First-principles data

- Y4ZnGa3 (Pmm2, no. 25), neutral zinc-on-yttrium antisite defect (ZnY) (next to 6 Ga and 1 Zn), supercell of 32 atoms: PBEsol N(E) within ~0.4 eV of EF 0.925 states/eV per atom
- LaCuS2 (Pnma), (100) surface, 14.3 Å film: vdW-DF-C09 (remark: doubtful: it includes the strain energy of another functional's geometry) γ_surf 0.68 J/m2
- Cs2CdGeTe4 (I-42m, no. 121), (100) surface, 18.0 Å slab: HISS+SOC EA 3.84 eV
- TaMoSe3Te (Cm), sheet, 2 layers: r²SCAN+D3(BJ) cleavage energy Ecl 0.45 J/m2
- Ru3CuAl4 (P4/mmm, no. 123), neutral vacant ruthenium site (VRu) (site 3 of 3), 32-atom cell, chemical potentials of the pure elements: PBEsol formation enthalpy 1.39 eV
- Ca2CuFeO3S (P4/nmm, no. 129), (100) surface, 5.6 Å slab: HSE06 largest local spin magnetic moment μ_spin 3.964 μ_B
- FeCo4, (0001) film, about 8 Å thick ({111} on the underlying cubic axes), with Ni for the outermost Co: PBEsol average nearest-neighbor distance 2.302 Å, thickness between the outermost atoms 7.021 Å, substituent–host NN distance in the slab 2.322 Å
- Rb8Pt2As3P (Cm, no. 8): r2SCAN N(E) within ~0.4 eV of EF 0.698 states/eV per atom, enthalpy of mixing ΔH_mix from the R-3m end members Rb4PtAs2 and Rb4PtP2 -0.203 meV atom⁻¹
- Lu3TeSe2H3 (R32, no. 155): PET-OMAD-S (machine-learned potential) formation energy from the elements -1.16 eV per atom
- In2Ga2AlN5 (Cm), Si substituting for N (next to 2 Ga and 2 In), 1 in 25: HSE06 unit cell dimension a 11.07 Å, unit cell dimension b 3.289 Å, c-axis length 8.191 Å, average nearest-neighbor distance at the 4-coordinate dopant site 2.340 Å, relative change in mean atomic volume 2.668 %
- Fe2Pt2Ni3 (I4/mmm, no. 139), (001) surface, 12.4 Å slab: r2SCAN work function φ 4.65 eV
- cesium copper tribromide (I4/mmm, no. 139), neutral vacant bromine site (VBr) (site 2 of 2), supercell of 30 atoms: LDA total magnetization of the cell 1 μ_B, largest local spin magnetic moment μ_spin 0.286 μ_B